Calculated properties

Crystal; System; Method; Remark; Initial-state Ga 1s binding-energy shift (relative to its element's mean in the defect-free film) [eV]; Initial-state Ga 1s binding-energy shift (relative to the same atom without the defect) [eV]
amorphous InGaZnO4 of low density (5.53 g/cm³); "Ga atom (bonded to 4 O; to 5 O without the defect; 2.07 Å from the defect) at an O vacancy holding one H (charge +1; as H on metal; the missing O was bonded to 3 Ga and 1 Zn; nearest metals Ga at 2.1 Å, Zn at 2.2 Å, Ga at 2.4 Å, Ga at 2.5 Å and Ga at 3.1 Å)"; r²SCAN; "not checked against measurements; a learned potential made the glass; the structure isn't a minimum in HSE06; without the cell's charged background, about 0.2 eV higher per unit of positive charge; with the core hole its sign may differ"; 0.42; 0.52